Computed values

H4SnP2F2 (space group #12) | vdW-DF3-opt2 | directional harmonic mean hole mass ⟨1/mh*⟩⁻¹ 0.451 m0
AgZnGaSe3 (space group #8) | DFT (PBEsol) (remark: without LO-TO splitting) | top zone-centre optical mode 262 cm-1
ZrTeH2 (space group R3m) | HSE06 hybrid DFT | volume per atom 14.0 Å³/atom
LaRhAl4Si2 (space group #123) | MS2 | density of states within about 0.2 eV of the Fermi energy 0.282 states/eV per atom